Compound, Space group, Case, Theory, Result
TiMoS2Se2, P3m1, "P substituting for Se (next to 3 Ti), 1 in 8", r²SCAN+D3(BJ), density of states within about 0.4 eV of the Fermi energy 0.197 states/eV per atom
In3Al2GaAs3Sb3, Cm, -, GGA-PBE, density of states within about 0.4 eV of the Fermi energy 0.098 states/eV per atom
NbWSeS3, Cm, -, GFN1-xTB (tight binding), density of states within about 0.4 eV of the Fermi energy 0.558 states/eV per atom; highest zone-center phonon frequency of the computed cell 392.2 cm-1; mixing enthalpy with respect to Pm NbWS4 and Pm NbWSe4 -18.93 meV per atom
MoNiP, P-62m, -, GGA-PBE, density of states within about 0.4 eV of the Fermi energy 0.653 states/eV per atom
As2Ga6InSb5, R3m, "neutral As(i) center, simulation box of 42 atoms", GGA-PBEsol, density of states within about 0.4 eV of the Fermi energy 0.129 states/eV per atom
Nb2S5Se3W2, P3m1, "Bi(Se) center (site 2 of 3), 1 out of 9", GFN1-xTB (tight binding), density of states within about 0.4 eV of the Fermi energy 0.556 states/eV per atom
OSn, Pmmn, "Ga(Sn) center, 25% Ga doping, -1.6% biaxial strain in the (100) plane", MS2, density of states within about 0.4 eV of the Fermi energy 0.176 states/eV per atom
Ag3As, P63/mmc, "neutral v(As) center, simulation box of 24 atoms", r²SCAN, density of states within about 0.4 eV of the Fermi energy 0.289 states/eV per atom
O6RuSr2Ti, I4/m, -, GGA-PBEsol, density of states within about 0.4 eV of the Fermi energy 0.302 states/eV per atom; spin polarisation near the Fermi level -38.21 %; largest local magnetic moment (spin contribution) 1.320 μB
NTa, P-6m2, "Hf(Ta) center, 25% Hf doping, -2.4% biaxial strain in the (0001) plane", PBE+rVV10L, density of states within about 0.4 eV of the Fermi energy 0.324 states/eV per atom
Pd5CdAs, P4/mmm, "Zn substituting for Pd (12-fold site), 20% Zn", GGA-PBEsol, density of states within about 0.4 eV of the Fermi energy 0.335 states/eV per atom
Fe7Ru, Im-3m, "neutral Fe(Ru) center, simulation box of 32 atoms", GGA-PBEsol, density of states within about 0.4 eV of the Fermi energy 0.954 states/eV per atom; spin polarisation near the Fermi level 30.93 %; net magnetic moment of the simulation cell (spin only) 67.7 μB; largest local magnetic moment (spin contribution) 2.336 μB